Computed values

According to r2SCAN on HSE06 geometries, substitutional yttrium on the hafnium site adjacent to substitutional yttrium on the hafnium site (Y_Hf–Y_Hf) in zircon-type hafnium silicate (charge 0, spin 1, about C2h symmetry, nucleus: O with 1 Si at 1.61 Å, 1 Y at 2.20 Å and 1 Hf at 2.23 Å, 2.91 Å from the atom with the most spin, mean of 4 alike) has a net spin on the atom (in its Voronoi cell) of 0.045 electrons.